Crystal, Symmetry, Case, Functional, Remark, Result
inverse perovskite Ti₃InN(100)/B2 PrHg(100), -, -, r2SCAN+rVV10, -, ideal work of separation 2.30 J/m2; minimum distance across the interface d_min 2.51 Å; Φ(film) − Φ(substrate) 0.603 eV
tetragonal HfSiS(001) on a cubic BaS(100) substrate, -, -, r2SCAN+rVV10 with HSE06 band edges, this method failed a lab check: a barrier's change between two metals on one substrate, barrier height ΦBn 2.32 eV; barrier height ΦBp 0.744 eV
InAs(110) contacted by Ru, -, -, r2SCAN, -, energy per unit interface area 1.20 J/m2
"hexagonal Ti₂AlC(0001) on a hexagonal AlN(0001)B substrate, fit 2", -, -, r2SCAN+rVV10 with HSE06 band edges, this method failed a lab check: a barrier's change between two metals on one substrate, barrier height ΦBn 0.942 eV; barrier height ΦBp 4.70 eV
Zn₀.₅₆₂₅Cd₀.₄₃₇₅Te–MgSe₀.₃₇₅Te₀.₆₂₅ heterointerface grown on Zn₀.₆₂₅Cd₀.₃₇₅Te(001), -, -, HSE06 + spin-orbit coupling, -, conduction band offset (second layer relative to the first layer) 0.383 eV; valence band offset (first layer relative to the second layer) 0.875 eV; calculated bandgap of the first layer 1.59 eV; calculated bandgap of the second layer 2.85 eV
antifluorite Na₂O(111)/trigonal Cs₂PtC₂(101̄0), -, -, r2SCAN+rVV10, -, ideal work of separation 0.253 J/m2; minimum distance across the interface d_min 2.67 Å; interface dipole potential 0.947 eV
Nb(110) on MgTiO3(10−14) (ilmenite structure), -, -, r2SCAN+rVV10, -, separation between the metal and substrate slabs 1.43 Å
cubic ScPt₃(100)/rhombohedral perovskite CsGeI₃(112̄0), -, -, r2SCAN+rVV10, -, minimum distance across the interface d_min 2.31 Å; interface dipole potential -0.469 eV
BaPt/a-ZrO₂, -, -, r2SCAN, a learned potential made the glass, "Φm,vac (separated metal slab) 2.29 eV; unrelaxed work of adhesion 1.87 J/m2"
P4/nmm LaCuOSe(100) on R-3m CuCrO2(1-102), -, -, r2SCAN+rVV10, -, ideal work of separation 0.894 J/m2; minimum distance across the interface d_min 2.09 Å; interface dipole potential -0.580 eV
rhombohedral O3 Te1, R3̄c, -, an estimate of the branch point (r2SCAN+rVV10), -, branch-point energy relative to the valence band maximum 3.13 eV
hexagonal Mg(0001)/hexagonal BN(0001), -, -, r2SCAN+rVV10, this method failed a lab check: work of separation, ideal work of separation 0.245 J/m2
Zn₀.₃₁₂₅Cd₀.₆₈₇₅Se–Zn₀.₃₇₅Mg₀.₆₂₅Se₀.₈₇₅Te₀.₁₂₅ heterointerface grown on InP(001), -, -, HSE06 + spin-orbit coupling, -, conduction band offset (second layer relative to the first layer) 0.833 eV; valence band offset (first layer relative to the second layer) 0.185 eV; calculated bandgap of the first layer 1.56 eV; calculated bandgap of the second layer 2.57 eV
hexagonal ZnO(112̄0) deposited on anosovite-type Ta₃N₅(110), -, -, r2SCAN+rVV10 with HSE06 band edges, -, valence band offset (film relative to the substrate) -0.707 eV; conduction band offset (film relative to the substrate) -0.421 eV
In₀.₈₁₂₅Ga₀.₁₈₇₅As₀.₆₈₇₅P₀.₃₁₂₅–In₀.₂₅Al₀.₆₈₇₅Ga₀.₀₆₂₅As₀.₉₃₇₅P₀.₀₆₂₅ heterointerface grown on InP(001), -, -, HSE06 + spin-orbit coupling, -, conduction band offset (second layer relative to the first layer) 0.763 eV; valence band offset (first layer relative to the second layer) 0.225 eV; calculated bandgap of the first layer 0.728 eV; calculated bandgap of the second layer 1.72 eV
hexagonal ZnO(112̄0) deposited on orthorhombic MgGeN₂(010), -, -, r2SCAN+rVV10 with HSE06 band edges, -, valence band offset (film relative to the substrate) -0.232 eV; conduction band offset (film relative to the substrate) -1.88 eV
Ni(001)/MgAl₂O₄(001) interface, -, -, r2SCAN+rVV10 with HSE06 band edges, -, barrier height ΦBn 3.31 eV
face-centered cubic Au(100)/orthorhombic SrSnO₃(010), -, -, r2SCAN+rVV10, this method failed a lab check: work of separation, ideal work of separation 1.19 J/m2
cubic Ar(100)/orthorhombic Bi₂TeO₆(010), -, -, r2SCAN+rVV10, -, ideal work of separation 0.136 J/m2; minimum distance across the interface d_min 3.39 Å; interface dipole potential -0.349 eV
"trigonal MgCl₂(0001)/orthorhombic Zn₂SnO₄(011) [spinel (111)], fit 2", -, -, r2SCAN+rVV10, -, ideal work of separation 0.247 J/m2; minimum distance across the interface d_min 3.20 Å; interface dipole potential -0.209 eV
T2-Ta5SiB2, I4/mcm, (102) surface, r2SCAN, -, WF 4.18 eV
ReO3-type ScF₃(110)/tetragonal Bi₂O₂Se(103), -, -, r2SCAN+rVV10, -, ideal work of separation 0.746 J/m2; minimum distance across the interface d_min 2.06 Å; interface dipole potential 1.23 eV
Ta3W2SiB2, I4cm, (310) surface, r2SCAN, -, WF 4.33 eV
Pm-3m CoGa(110) on Fm-3m CaO(100), -, -, r2SCAN+rVV10 with HSE06 band edges, this method failed a lab check: a barrier's change between two metals on one substrate, barrier height ΦBn 3.24 eV; barrier height ΦBp 2.07 eV
hexagonal GaN(101̄0) deposited on λ-NdBO₃(101), -, -, r2SCAN+rVV10 with HSE06 band edges, 4f levels left out, valence band offset (film relative to the substrate) 1.45 eV; conduction band offset (film relative to the substrate) -1.78 eV
cubic Ca(100)/rhombohedral Ni₃S₂(101̄1), -, -, r2SCAN+rVV10, -, ideal work of separation 4.10 J/m2; minimum distance across the interface d_min 2.64 Å; Φ(film) − Φ(substrate) -1.87 eV
cubic TiN(100) on a cubic ZnS(110) substrate, -, -, r2SCAN+rVV10 with HSE06 band edges, this method failed a lab check: a barrier's change between two metals on one substrate, barrier height ΦBn 0.694 eV; barrier height ΦBp 2.71 eV
Mg2Zn2InNS4, Pca21, -, r2SCAN, -, volume 19.8 Å³ per atom
TiO₂(101) (I4₁/amd)/cubic BaTe(100), -, -, r2SCAN+rVV10, -, ideal work of separation 0.825 J/m2; minimum distance across the interface d_min 2.56 Å; interface dipole potential 0.895 eV
tetragonal Au3 Ca4 Pb1, P4/mmm, partner: GaN(10-10), r2SCAN+rVV10, -, work of adhesion Wad on GaN(101̄0) (r2SCAN+rVV10) 2.21 J/m2
fluorite-type PtIn₂(111)/cubic CaS(100), -, -, r2SCAN+rVV10, -, minimum distance across the interface d_min 2.67 Å; interface dipole potential 1.14 eV
"cubic ScAl₃(100)/full-Heusler Co₂FeAl(100), fit 2", -, -, r2SCAN+rVV10, -, ideal work of separation 5.67 J/m2; minimum distance across the interface d_min 2.41 Å; Φ(film) − Φ(substrate) 0.113 eV